## Ta3W2 (space group Fmmm), -1% [100] uniaxial strain
PET-OMAD-S (machine-learned potential) results
energy relative to the unstrained structure: 0.905 meV atom⁻¹
uniaxial stress (+ tensile, − compressive): -1.755 GPa

## Cr2Bi2K2O7 (space group C2/m)
r2SCAN results
largest local spin magnetic moment μ_spin: 2.670 μ_B

## AlGa3In2P6 (space group Cm)
GFN1-xTB (tight binding) results
θ_D from the mean sound velocity: 350.1 K

## MnCs2O3 (space group Cmce)
PBE+U results
magnetic moment: 0.50 Bohr magnetons per atom